Q: What does DFT-r2SCAN give for the (0 0 1) face of MgRhZn intermetallic (I4/mmm) (d<sub>slab</sub> = 13.6 Å)?
A: The mean nearest-neighbor separation is 2.591 angstrom, the slab thickness between the outermost nuclei is 11.69 angstrom and the shortest interatomic distance d<sub>min</sub> is 2.525 angstrom.

Q: What does DFT-PBEsol give for a (0001)-oriented film of RuIr<sub>2</sub>Co<sub>2</sub> intermetallic (film thickness ~10 Å, plane indexed on the ordered lattice, Cu replacing the outermost Ir atoms)?
A: The workfunction is 4.63 eV.

Task: estimate the HISS result for ErCo2Si2 (I4/mmm).
Answer: net magnetization 0.60 Bohr magnetons per atom

Q: What does PBEsol+DMFT give for MgTiZn<sub>2</sub> intermetallic (Fm-3m)?
A: The largest screened d-shell local moment in the paramagnetic phase is 0.368 Bohr magnetons, the largest instantaneous d-shell magnetic moment is 1.857 Bohr magnetons and the quasiparticle mass enhancement is 1.293.

Task: estimate the r²SCAN+D3(BJ)-ATM result for Mo<sub>20</sub>B<sub>11</sub>C (C222).
Answer: electronic density of states near the Fermi level (within about 0.4 eV) 0.505 states/eV per atom

Task: estimate the r²SCAN+D3(BJ)-ATM result for In3Se2S2 (C2/m).
Answer: atomic volume 23.6 Å³ per atom

Q: What does r²SCAN+rVV10+SOC give for the (1 0 0) face of Ca<sub>2</sub>MgPt<sub>2</sub> intermetallic (Immm) (d<sub>slab</sub> = 6.4 Å)?
A: The workfunction is 3.59 eV.

Q: What does DFT (LDA) give for the (1 0 0) face of lead tin sulfide Pb<sub>2</sub>SnS<sub>3</sub> (Imm2) (d<sub>slab</sub> = 8.3 Å)?
A: The theoretical smallest valence-to-conduction band gap at the same k-point is 1.020 eV.

Task: estimate the N12-SX result for the (100) surface of Cs2CdAsH (P21/m) (21.7 Å film).
Answer: valence band maximum below the vacuum level 2.21 eV

Q: What does DFT-r2SCAN give for Na2RuF6 (P-31m) (remark: doubtful: the run may have ended in a false, metastable or unconverged electronic or spin state)?
A: The electronic density of states near the Fermi level (within about 0.4 eV) is 0.341 states/eV per atom.

Task: estimate the DFT-PBEsol result for Hf substituting for Fe in FeAl (Pm-3m) (1 in 16).
Answer: substitution energy 1.24 eV

Q: What does DFT-HSE06 give for ScTaNi4Ga2 (Amm2)?
A: The atomic volume is 13.8 Å³ per atom.

Task: estimate the r²SCAN+rVV10 result for Se<sub>Ge</sub> in ilmenite-type zinc metagermanate (site fraction 1/8).
Answer: substitution energy 5.14 eV

Task: estimate the DFT (LDA) result for the (1 1 0) face of germanium ditelluride (GeTe<sub>2</sub>) (I-42d) (d<sub>slab</sub> = 12.4 Å) (remark: doubtful: the gap is so narrow that the bands may be crossed or inverted).
Answer: theoretical bandgap energy 0.10 eV
In experiments on GeTe2 (amorphous), the optical gap is 0.85 eV (film, as-deposited by vacuum evaporation, Tauc plot).

Task: estimate the DFT (LDA) result for the AuCu3-type uranium trialuminide (1 1 1) surface (d<sub>slab</sub> = 12.2 Å) (remark: not the ground state; doubtful).
Answer: net magnetization 0.46 Bohr magnetons per atom

Q: What does DFT-PBEsol give for the (1 0 0) face of cesium thallium chloride Cs<sub>2</sub>Tl<sub>3</sub>Cl<sub>5</sub> (C2/m) (d<sub>slab</sub> = 20.0 Å)?
A: The γ<sub>surf</sub> is 0.21 J m⁻².